Computed values

Cu<sub>7</sub>Al in #225 was studied in r2SCAN, where its formation energy equals -0.09 eV per atom. SrCaNI in #164 was studied in vdW-DF-cx, where its shear modulus (Hill average) equals 33.98 GPa, its Young's modulus (Hill average) equals 84.04 GPa, its elastic constant C11 equals 104.6 GPa, its elastic constant C12 equals 34.46 GPa and its elastic constant C13 equals 25.66 GPa. Cu2CdSiSe4 in I-42m was studied in LDA, where its bulk modulus equals 75 GPa. Within HSE12, MgSc<sub>3</sub>O in #221 (under +4.5% shear between [110] and [001]) is found to have a calculated band gap of 0.00 eV. Within rVV10, W<sub>2</sub>VSe<sub>4</sub>Te<sub>2</sub> in #156 is found to have a volume of 23.4 Å³ per atom. CsHgInCl<sub>6</sub> in #149 was studied in r²SCAN+D4, where its lowest optical phonon at the zone centre (negative if imaginary) equals 36.29 cm⁻¹, its mean electronic relative permittivity equals 2.760, its long-wavelength refractive index (mean over directions) equals 1.661 and its birefringence (extraordinary less ordinary index) equals -0.129. GaAl<sub>3</sub>AsP<sub>2</sub>Sb in #8 was studied in r2SCAN, where its calculated band gap equals 0.90 eV. Within SCAN, CaPtGeSi<sub>2</sub> in #107 is found to have a density of states within about 0.2 eV of the Fermi level of 0.260 states/eV per atom. Within PET-MAD-S 1.6 (machine-learned potential), In4GaSb3As2 in R3m is found to have an elastic constant C44 of 20.04 GPa, a Poisson's ratio (Hill average) of 0.293, a Vickers hardness (empirical estimate) of 3.511 GPa, a longitudinal speed of sound in a polycrystal of 3.772 km/s, a transverse speed of sound in a polycrystal of 2.040 km/s and an elastic Debye temperature of 215.7 K. Within HSE06, CsCdP in #129 is found to have a volume of 30.5 Å³ per atom. Mg<sub>2</sub>SSe in #122 (-1% biaxial strain parallel to (001)) was studied in PBEsol (remark: without LO-TO splitting), where its highest zone-center phonon equals 338 cm⁻¹. LuCuCd in #194 was studied in HSE06, where its elastic Debye temperature equals 179.0 K.